Simulation summary

We ran r2SCAN+rVV10 on Ti2Cr2CN in Imma and found that its computed VBM–CBM gap is 0.00 eV.
We ran r2SCANh on ordered AlP0.25As0.25Sb0.5 in Amm2 and found that its computed VBM–CBM gap is 1.45 eV.